{"formula": "As2S5", "sg": "C2/c", "xc": "r2SCAN with spin–orbit coupling", "undoped Seebeck coefficient with scattering by density of states (900 K) [μV/K]": -185}
{"formula": "Tm₂NiAs₂", "sg": "P6₃/mmc, no. 194", "case": "valence-band holes", "xc": "r2SCAN with spin–orbit coupling", "remark": "The undoped crystal's own electrons and holes change the coefficient by 10 μV/K or more up to 10²¹ per cm³ at 300 K, up to 10²¹ at 600 K and up to 10²¹ at 900 K, and the second set's often at heavier doping and lower temperature too. Those values, of which some even have their sign reversed, hang on the overlap, and on giving electrons and holes the same relaxation time. r2SCAN can close a real gap. In the DFT code and without spin-orbit coupling, HSE06 gives these bands no gap", "Seebeck coefficient at 300 K (doping 1e+18 per cm³) [μV/K]": -10, "Seebeck coefficient at 300 K (doping 1e+19 per cm³) [μV/K]": -10, "Seebeck coefficient at 300 K (doping 1e+20 per cm³) [μV/K]": -9, "Seebeck coefficient at 300 K (doping 1e+21 per cm³) [μV/K]": 1}
{"formula": "sodalite-type Li₄Be₃(AsO₄)₃Cl", "xc": "r²SCAN", "rms displacement along one axis at 298 K (Li) [Å]": 0.114, "rms displacement along one axis at 298 K (Be) [Å]": 0.082, "rms displacement along one axis at 298 K (As) [Å]": 0.070, "rms displacement along one axis at 298 K (O) [Å]": 0.089, "rms displacement along one axis at 298 K (Cl) [Å]": 0.123}
{"formula": "Mg2Si", "sg": "Fm-3m", "xc": "r2SCAN with spin–orbit coupling", "remark": "The undoped crystal's own electrons and holes change the coefficient by 10 μV/K or more up to 10¹⁹ per cm³ at 600 K and up to 10¹⁹ at 900 K, and the second set's often at heavier doping and lower temperature too. Those values, of which some even have their sign reversed, hang on the gap, and on giving electrons and holes the same relaxation time. r2SCAN usually makes a gap too narrow. HSE06 gives these bands a gap of 0.55 eV", "undoped carriers of each sign (300 K) [per cm³]": 5.4e+15, "undoped carriers of each sign (600 K) [per cm³]": 1.1e+18, "undoped carriers of each sign (900 K) [per cm³]": 9e+18}